Relaxed structures from a DFT study of Si on Ga's site at the Sb core of the 90° Shockley partial in GaSb (F-43m)

They can include metastable forms and reference structures, such as a clean host or a free molecule. Learned potentials proposed many of the starting structures, and made any amorphous part.

The defect in the dipole's cell (Ga287Sb288Si, charge -3), relaxed in r2SCAN:
576
Lattice="21.2393 -21.3152 0.0118 23.7565 21.3152 -0.032 0 0 17.3492" pbc="T T T"
Sb 22.112 -18.208 0.031
Ga 24.584 -17.303 0.026
Sb 16.93 -14.692 0.016
Sb 24.482 -14.646 0.019
Ga 19.442 -13.782 0.021
Ga 26.947 -13.705 0.011
Sb 11.872 -11.13 0.02
Sb 19.428 -11.113 0.018
Sb 26.92 -11.064 0.008
Ga 21.939 -10.217 0.015
Sb 21.986 -7.555 0.018
Sb 29.437 -7.543 -0.003
Ga 16.98 -6.659 0.01
Ga 24.495 -6.651 0.013
Ga 31.93 -6.681 0.001
Ga 9.307 -6.624 0.023
Sb 39.216 -4.1 0.042
Sb 9.217 -3.957 0.029
Sb 17.108 -3.996 0.007
Sb 24.624 -3.994 0.018
Sb 32.015 -4.046 0.011
Ga 4.159 -3.099 0.029
Ga 19.662 -3.118 0.015
Ga 27.138 -3.084 0.01
Sb 34.95 -0.586 -0.016
Sb 20.015 -0.47 0.019
Sb 41.343 -0.481 0.018
Sb 27.426 -0.433 0.02
Ga 38.789 0.294 0
Ga 22.536 0.447 0.019
Ga 29.955 0.459 0.003
Sb 38.268 2.95 0.003
Sb 8.261 3.116 -0.005
Sb 22.844 3.098 0.011
Sb 30.385 3.102 0.005
Sb 15.508 3.235 0.007
Ga 32.981 3.943 -0.012
Ga 40.763 3.95 -0.007
Ga 17.989 4.048 0.008
Ga 25.371 4.001 0.016
Sb 33.052 6.625 -0.005
Sb 18.063 6.679 0.001
Sb 25.494 6.663 0.006
Ga 28.017 7.549 0.011
Ga 35.603 7.476 -0.011
Ga 20.547 7.559 0
Sb 20.577 10.205 -0.002
Sb 28.058 10.215 0.003
Ga 15.621 11.007 -0.012
Ga 23.065 11.103 -0.003
Ga 30.577 11.102 0.004
Sb 23.034 13.756 -0.006
Sb 30.555 13.772 -0.003
Ga 18.05 14.559 0.022
Ga 25.524 14.657 -0.004
Sb 25.423 17.312 -0.005
Ga 20.425 18.193 0.024
Sb 3.809 -0.441 0.123
Ga 8.605 0.436 0.089
Ga 1.278 0.455 0.067
Ga 14.94 0.675 0.355
Ga 12.654 0.667 1.354
Sb 13.23 -3.868 2.012
Ga 33.615 0.373 2.038
Sb 11.866 3.159 2.033
Sb 30.633 -11.066 2.148
Ga 13.174 -6.56 2.102
Ga 7.025 4.07 2.134
Ga 14.277 4.152 2.139
Ga 9.415 7.619 2.103
Sb 18.358 -18.211 2.186
Ga 20.847 -17.304 2.193
Sb 20.734 -14.649 2.186
Sb 28.188 -14.603 2.163
Ga 15.629 -13.829 2.187
Ga 23.228 -13.755 2.183
Sb 15.641 -11.132 2.178
Sb 23.199 -11.098 2.181
Ga 10.62 -10.181 2.192
Ga 18.163 -10.224 2.19
Ga 25.69 -10.188 2.18
Ga 33.131 -10.234 2.162
Sb 33.127 -7.602 2.168
Sb 10.637 -7.477 2.185
Sb 18.212 -7.548 2.197
Sb 25.73 -7.537 2.179
Ga 35.64 -6.845 2.164
Ga 20.742 -6.665 2.19
Ga 28.227 -6.64 2.167
Sb 35.622 -4.22 2.154
Sb 5.463 -3.963 2.207
Sb 20.874 -4.002 2.2
Sb 28.342 -3.99 2.174
Si 38.007 -3.233 2.193
Ga 15.859 -3.054 2.154
Ga 23.407 -3.096 2.191
Ga 30.848 -3.107 2.168
Ga 7.971 -3.018 2.243
Sb 37.543 -0.661 2.215
Sb 31.101 -0.458 2.19
Sb 23.709 -0.444 2.214
Ga 18.899 0.434 2.214
Ga 26.255 0.461 2.214
Ga 42.548 0.46 2.162
Sb 34.233 2.993 2.15
Sb 4.592 3.11 2.185
Sb 19.141 3.09 2.178
Sb 26.608 3.111 2.187
Ga 36.886 3.794 2.155
Ga 21.636 3.994 2.183
Ga 29.174 3.981 2.202
Sb 36.865 6.522 2.158
Sb 21.758 6.652 2.172
Sb 29.274 6.655 2.181
Sb 14.343 6.763 2.168
Ga 31.821 7.515 2.188
Ga 16.844 7.552 2.171
Ga 24.259 7.556 2.175
Sb 16.857 10.18 2.17
Sb 24.306 10.217 2.17
Sb 31.857 10.208 2.173
Ga 19.336 11.065 2.171
Ga 26.81 11.119 2.171
Sb 19.314 13.707 2.174
Sb 26.793 13.781 2.169
Ga 21.782 14.627 2.165
Ga 29.3 14.688 2.171
Sb 21.685 17.276 2.166
Ga 24.146 18.2 2.162
Sb 23.811 20.857 2.174
Sb 16.405 -0.436 2.253
Ga 5.103 0.468 2.275
Sb 7.691 -0.351 2.432
Sb 12.665 -0.38 3.883
Sb 34.814 -0.689 4.115
Ga 12.083 -2.978 4.236
Ga 10.663 4.121 4.231
Ga 26.956 -13.741 4.345
Sb 26.921 -11.091 4.343
Ga 14.386 -10.178 4.336
Ga 29.404 -10.198 4.324
Sb 21.999 -7.557 4.35
Sb 29.423 -7.56 4.335
Sb 14.41 -7.48 4.311
Ga 31.915 -6.707 4.336
Ga 24.504 -6.645 4.348
Sb 31.955 -4.078 4.346
Sb 39.211 -4.068 4.347
Sb 24.641 -3.992 4.348
Ga 34.444 -3.267 4.333
Sb 41.4 -0.456 4.339
Ga 38.866 0.35 4.295
Sb 38.305 2.999 4.308
Sb 15.423 3.101 4.285
Sb 8.198 3.237 4.337
Ga 17.915 3.97 4.339
Ga 40.797 3.968 4.319
Sb 18.033 6.622 4.335
Sb 25.504 6.673 4.341
Sb 10.649 6.75 4.255
Ga 20.521 7.524 4.341
Ga 35.617 7.477 4.331
Ga 13.123 7.615 4.335
Ga 28.028 7.572 4.341
Sb 13.117 10.237 4.335
Sb 20.563 10.176 4.339
Sb 28.083 10.244 4.336
Ga 15.622 11.038 4.339
Ga 23.049 11.088 4.337
Ga 30.608 11.151 4.333
Sb 15.601 13.663 4.348
Sb 23.022 13.744 4.337
Sb 30.622 13.839 4.332
Ga 18.055 14.584 4.325
Ga 25.508 14.648 4.334
Sb 25.399 17.303 4.336
Ga 20.432 18.209 4.309
Sb 22.113 -18.2 4.366
Ga 24.59 -17.296 4.364
Sb 16.953 -14.679 4.352
Sb 24.477 -14.644 4.353
Ga 19.46 -13.776 4.356
Sb 11.877 -11.13 4.355
Sb 19.441 -11.111 4.352
Ga 21.95 -10.216 4.35
Ga 16.956 -6.62 4.363
Ga 9.393 -6.506 4.364
Sb 17.047 -3.946 4.376
Sb 9.419 -3.792 4.37
Ga 4.124 -3.106 4.364
Ga 19.623 -3.097 4.364
Ga 27.154 -3.082 4.351
Sb 3.767 -0.447 4.371
Sb 19.962 -0.448 4.447
Sb 27.498 -0.441 4.365
Ga 15.149 0.426 4.403
Ga 22.502 0.449 4.399
Ga 1.253 0.463 4.361
Sb 22.851 3.1 4.352
Sb 30.426 3.052 4.367
Ga 33.039 3.861 4.367
Ga 25.378 4.008 4.353
Sb 33.081 6.571 4.359
Ga 30.072 0.385 4.483
Ga 8.799 0.672 4.704
Ga 11.077 0.661 5.708
Sb 11.811 3.154 6.38
Ga 9.421 7.596 6.445
Sb 18.344 -18.212 6.537
Ga 20.838 -17.311 6.537
Sb 20.732 -14.651 6.53
Sb 28.181 -14.599 6.53
Ga 15.674 -13.78 6.518
Ga 23.228 -13.759 6.526
Sb 15.663 -11.1 6.501
Sb 23.197 -11.1 6.522
Sb 30.632 -11.083 6.488
Ga 10.622 -10.185 6.524
Ga 18.183 -10.213 6.518
Ga 25.688 -10.19 6.51
Ga 33.118 -10.217 6.511
Sb 33.113 -7.593 6.515
Sb 10.636 -7.484 6.529
Sb 18.23 -7.547 6.513
Sb 25.729 -7.538 6.515
Ga 35.606 -6.778 6.522
Ga 20.757 -6.665 6.517
Ga 13.17 -6.565 6.502
Ga 28.227 -6.64 6.507
Sb 35.578 -4.159 6.527
Sb 5.436 -3.994 6.52
Sb 20.89 -4.007 6.514
Sb 28.349 -3.995 6.512
Sb 13.218 -3.87 6.492
Ga 23.421 -3.1 6.517
Ga 37.957 -3.103 6.515
Ga 7.931 -3.046 6.518
Ga 30.827 -3.032 6.51
Sb 23.755 -0.452 6.529
Sb 31.509 -0.492 6.52
Sb 37.739 -0.454 6.512
Ga 35.116 0.368 6.536
Ga 26.276 0.46 6.517
Ga 42.559 0.458 6.532
Sb 34.461 2.991 6.513
Sb 4.584 3.123 6.526
Sb 19.111 3.08 6.515
Sb 26.616 3.113 6.514
Ga 36.999 3.901 6.501
Ga 14.296 4.016 6.47
Ga 21.62 3.979 6.512
Ga 29.177 3.997 6.511
Ga 7.03 4.08 6.532
Sb 21.75 6.641 6.509
Sb 36.928 6.594 6.496
Sb 14.321 6.667 6.487
Sb 29.272 6.667 6.507
Ga 16.816 7.517 6.498
Ga 24.252 7.547 6.506
Ga 31.816 7.531 6.502
Sb 16.847 10.155 6.501
Sb 24.299 10.207 6.504
Sb 31.855 10.218 6.5
Ga 19.322 11.071 6.497
Ga 26.802 11.106 6.501
Sb 19.3 13.722 6.497
Sb 26.778 13.766 6.5
Ga 21.771 14.642 6.5
Ga 29.283 14.664 6.493
Sb 21.654 17.295 6.495
Ga 24.127 18.21 6.5
Sb 23.853 20.875 6.528
Ga 15.811 -3.013 6.569
Sb 7.345 -0.428 6.623
Ga 18.659 0.44 6.605
Ga 4.866 0.461 6.576
Sb 16.057 -0.351 6.755
Sb 11.073 -0.409 8.214
Ga 30.054 0.384 8.547
Sb 14.445 -7.532 8.648
Sb 39.219 -4.075 8.645
Ga 11.714 -3.006 8.562
Ga 10.676 4.102 8.569
Sb 33.079 6.575 8.649
Sb 10.639 6.73 8.614
Sb 22.105 -18.206 8.713
Ga 24.579 -17.305 8.705
Sb 16.954 -14.661 8.697
Sb 24.477 -14.648 8.696
Ga 19.461 -13.764 8.701
Ga 26.943 -13.709 8.687
Sb 11.877 -11.128 8.694
Sb 19.438 -11.098 8.695
Sb 26.914 -11.069 8.683
Ga 14.397 -10.215 8.675
Ga 21.948 -10.209 8.691
Ga 29.404 -10.193 8.658
Sb 29.426 -7.555 8.673
Sb 21.992 -7.549 8.693
Ga 16.983 -6.657 8.686
Ga 31.916 -6.694 8.69
Ga 9.307 -6.625 8.698
Ga 24.501 -6.648 8.687
Sb 31.949 -4.063 8.675
Sb 9.216 -3.957 8.705
Sb 17.11 -3.994 8.681
Sb 24.632 -3.993 8.691
Ga 34.442 -3.278 8.737
Ga 4.151 -3.096 8.704
Ga 19.665 -3.117 8.689
Ga 27.147 -3.082 8.676
Sb 20.014 -0.47 8.688
Sb 41.377 -0.467 8.702
Sb 27.481 -0.441 8.675
Ga 22.533 0.447 8.681
Ga 38.854 0.383 8.73
Sb 38.313 3.026 8.69
Sb 8.26 3.118 8.67
Sb 22.843 3.099 8.682
Sb 30.425 3.052 8.656
Sb 15.505 3.235 8.681
Ga 33.037 3.864 8.656
Ga 17.986 4.05 8.68
Ga 25.37 4.001 8.675
Ga 40.804 3.988 8.685
Sb 18.06 6.681 8.673
Sb 25.492 6.663 8.676
Ga 35.615 7.478 8.664
Ga 13.122 7.583 8.651
Ga 20.543 7.564 8.672
Ga 28.014 7.554 8.672
Sb 13.116 10.212 8.657
Sb 20.573 10.211 8.668
Sb 28.057 10.219 8.672
Ga 15.617 11.034 8.663
Ga 23.06 11.109 8.67
Ga 30.576 11.106 8.668
Sb 15.602 13.658 8.666
Sb 23.029 13.763 8.669
Sb 30.554 13.775 8.667
Ga 18.054 14.601 8.659
Ga 25.518 14.662 8.67
Sb 25.413 17.316 8.667
Ga 20.414 18.192 8.672
Sb 3.806 -0.439 8.803
Ga 8.603 0.437 8.765
Ga 1.275 0.457 8.758
Sb 34.856 -0.692 8.966
Ga 14.938 0.675 9.03
Ga 12.653 0.667 10.03
Sb 13.231 -3.868 10.687
Sb 11.866 3.159 10.707
Sb 28.183 -14.609 10.839
Sb 30.622 -11.078 10.825
Ga 33.117 -10.249 10.842
Ga 13.175 -6.561 10.778
Ga 28.225 -6.641 10.845
Sb 28.337 -3.991 10.85
Ga 38 -3.216 10.831
Ga 15.86 -3.053 10.829
Sb 37.51 -0.62 10.774
Sb 31.087 -0.457 10.836
Ga 26.252 0.46 10.839
Sb 19.141 3.091 10.849
Sb 26.608 3.11 10.84
Ga 29.174 3.98 10.821
Ga 7.022 4.066 10.81
Ga 14.277 4.152 10.814
Sb 36.866 6.525 10.838
Sb 21.755 6.658 10.845
Sb 29.274 6.655 10.832
Sb 14.343 6.763 10.842
Ga 31.821 7.517 10.821
Ga 9.408 7.61 10.78
Ga 16.843 7.555 10.841
Ga 24.257 7.559 10.843
Sb 16.856 10.183 10.837
Sb 24.301 10.22 10.842
Sb 31.857 10.21 10.828
Ga 19.331 11.084 10.836
Ga 26.806 11.121 10.841
Sb 19.299 13.726 10.83
Sb 26.787 13.784 10.842
Ga 21.768 14.637 10.837
Ga 29.296 14.687 10.843
Sb 21.667 17.285 10.834
Ga 24.13 18.197 10.838
Sb 18.352 -18.214 10.884
Ga 20.841 -17.306 10.881
Sb 20.733 -14.65 10.869
Ga 15.629 -13.825 10.866
Ga 23.227 -13.756 10.863
Sb 15.642 -11.13 10.855
Sb 23.198 -11.099 10.858
Ga 10.622 -10.183 10.866
Ga 18.164 -10.223 10.866
Ga 25.688 -10.189 10.857
Sb 33.111 -7.625 10.85
Sb 10.637 -7.479 10.86
Sb 18.213 -7.546 10.873
Sb 25.728 -7.538 10.856
Ga 35.61 -6.845 10.862
Ga 20.743 -6.664 10.864
Sb 35.6 -4.247 10.883
Sb 5.455 -3.963 10.881
Sb 20.877 -4.002 10.874
Ga 23.41 -3.096 10.861
Ga 30.841 -3.107 10.86
Ga 7.966 -3.019 10.918
Sb 16.407 -0.435 10.927
Sb 23.707 -0.444 10.871
Ga 18.9 0.435 10.885
Ga 42.531 0.453 10.874
Sb 34.235 2.992 10.869
Sb 4.588 3.107 10.862
Ga 36.89 3.799 10.85
Ga 21.635 3.999 10.853
Sb 23.8 20.855 10.864
Ga 33.593 0.377 11
Ga 5.102 0.465 10.954
Sb 7.69 -0.352 11.107
Sb 12.668 -0.381 12.559
Ga 12.082 -2.978 12.91
Ga 10.663 4.118 12.906
Sb 10.649 6.746 12.93
Sb 22.115 -18.204 13.046
Ga 24.59 -17.297 13.042
Sb 16.936 -14.693 13.033
Sb 24.478 -14.644 13.031
Ga 19.446 -13.784 13.035
Ga 26.956 -13.74 13.022
Sb 11.874 -11.133 13.033
Sb 19.434 -11.119 13.029
Sb 26.922 -11.089 13.02
Ga 14.382 -10.183 13.014
Ga 21.944 -10.221 13.027
Ga 29.406 -10.191 13.001
Sb 21.994 -7.561 13.026
Sb 14.409 -7.483 12.987
Sb 29.429 -7.55 13.013
Ga 31.922 -6.69 13.015
Ga 16.954 -6.622 13.039
Ga 24.5 -6.648 13.023
Ga 9.392 -6.507 13.037
Sb 31.993 -4.053 13.025
Sb 39.232 -4.094 13.016
Sb 24.635 -3.993 13.026
Sb 9.418 -3.794 13.043
Ga 34.47 -3.192 13.024
Ga 4.114 -3.112 13.041
Ga 19.623 -3.098 13.037
Ga 27.148 -3.085 13.022
Sb 34.941 -0.605 13.023
Sb 3.765 -0.452 13.049
Sb 41.307 -0.484 13.012
Sb 27.43 -0.434 13.024
Ga 38.734 0.324 12.998
Ga 1.251 0.457 13.043
Ga 29.954 0.46 13.027
Sb 38.265 2.979 13.016
Sb 15.426 3.102 12.959
Sb 22.852 3.101 13.019
Sb 30.387 3.101 13.017
Sb 8.199 3.233 13.012
Ga 32.983 3.946 13.027
Ga 17.918 3.971 13.012
Ga 25.379 4.008 13.01
Ga 40.766 3.953 13.012
Sb 18.034 6.624 13.006
Sb 33.053 6.626 13.012
Sb 25.505 6.673 13.008
Ga 20.519 7.536 13.015
Ga 35.607 7.473 13.01
Ga 13.123 7.609 13.011
Ga 28.03 7.568 13.001
Sb 13.118 10.228 13.008
Sb 20.555 10.192 13.011
Sb 28.082 10.242 13.003
Ga 15.624 11.026 13.012
Ga 23.045 11.092 13.011
Ga 30.607 11.148 12.996
Sb 15.611 13.642 13.016
Sb 23.013 13.747 13.009
Sb 30.621 13.837 13
Ga 18.059 14.591 13.001
Ga 25.501 14.646 13.009
Sb 25.385 17.3 13.014
Ga 20.421 18.187 13.001
Sb 17.047 -3.947 13.05
Sb 19.965 -0.448 13.117
Ga 15.153 0.427 13.078
Ga 22.505 0.449 13.062
Ga 8.801 0.669 13.379
Ga 11.079 0.659 14.383
Sb 11.813 3.152 15.055
Ga 14.298 4.013 15.145
Ga 9.42 7.591 15.118
Sb 18.334 -18.231 15.211
Ga 20.828 -17.32 15.211
Sb 20.726 -14.66 15.205
Sb 28.181 -14.602 15.204
Ga 15.619 -13.835 15.194
Ga 23.223 -13.763 15.201
Sb 15.638 -11.139 15.177
Sb 23.194 -11.103 15.197
Sb 30.629 -11.088 15.162
Ga 10.619 -10.184 15.198
Ga 18.162 -10.237 15.193
Ga 25.686 -10.19 15.185
Ga 33.114 -10.229 15.182
Sb 18.219 -7.565 15.188
Sb 33.114 -7.607 15.184
Sb 10.634 -7.483 15.203
Sb 25.727 -7.537 15.191
Ga 35.607 -6.807 15.18
Ga 20.746 -6.675 15.192
Ga 13.169 -6.564 15.176
Ga 28.225 -6.638 15.182
Sb 35.615 -4.203 15.179
Sb 5.436 -4 15.193
Sb 20.881 -4.014 15.19
Sb 28.343 -3.988 15.194
Sb 13.218 -3.87 15.166
Ga 38.021 -3.183 15.186
Ga 23.412 -3.105 15.192
Ga 30.848 -3.1 15.193
Ga 7.931 -3.049 15.191
Ga 15.812 -3.013 15.243
Sb 37.579 -0.609 15.192
Sb 23.738 -0.454 15.205
Sb 31.15 -0.458 15.189
Ga 33.72 0.3 15.176
Ga 42.517 0.431 15.181
Ga 4.871 0.458 15.248
Ga 26.248 0.472 15.195
Sb 34.22 2.969 15.182
Sb 4.588 3.12 15.199
Sb 19.115 3.082 15.189
Sb 26.595 3.121 15.188
Ga 36.865 3.77 15.185
Ga 21.626 3.981 15.185
Ga 29.147 4.009 15.185
Ga 7.032 4.078 15.206
Sb 36.862 6.507 15.177
Sb 21.752 6.643 15.181
Sb 14.323 6.663 15.162
Sb 29.263 6.676 15.181
Ga 16.82 7.509 15.173
Ga 24.257 7.544 15.18
Ga 31.801 7.553 15.177
Sb 16.852 10.144 15.173
Sb 24.3 10.204 15.176
Sb 31.847 10.233 15.174
Ga 19.321 11.075 15.183
Ga 26.805 11.099 15.175
Sb 19.294 13.727 15.181
Sb 26.778 13.76 15.172
Ga 21.768 14.638 15.181
Ga 29.284 14.656 15.167
Sb 21.651 17.29 15.185
Ga 24.124 18.207 15.189
Sb 23.832 20.869 15.198
Sb 7.348 -0.431 15.297
Ga 18.667 0.441 15.279
Sb 16.063 -0.351 15.429
Sb 11.075 -0.41 16.888
Ga 11.715 -3.006 17.236
Ga 10.677 4.099 17.243
Ga 14.392 -10.219 17.348
Ga 29.411 -10.184 17.33
Sb 14.443 -7.535 17.322
Ga 34.496 -3.171 17.325
Sb 10.639 6.728 17.288
Ga 13.122 7.577 17.325
Sb 13.116 10.205 17.329
Sb 15.602 13.628 17.326
